Formula; Symmetry; Method; Remark; Result
Lu2Zr3O9; P1; DFT-r2SCAN; without LO-TO splitting; highest optical phonon frequency at Γ 802 cm⁻¹
CaPdH2; P4/mmm; isotropic Eliashberg theory in r2SCAN; -; r2SCAN superconducting transition temperature from isotropic Eliashberg theory 0.6 K
HgSi2O4; R-3m; DFT-r2SCAN; -; volume 18.1 Å3/atom
Tl5BiO4; C2/m; DFT-HSE06; -; computed energy band gap 0.00 eV
BiCdSe2I; C2/m; DFT-HSE06; -; computed min. direct gap 2.07 eV
Cs2Ge3O7; P-421m; DFT-HSE06; -; computed min. direct gap 4.54 eV
Nb2ReAl; Fm-3m; DFT-PBEsol; -; magnetization M 0.00 μB per atom
nitrosyl fluoride (NOF); Pmn2_1; rev-vdW-DF2; -; volume 14.7 Å3/atom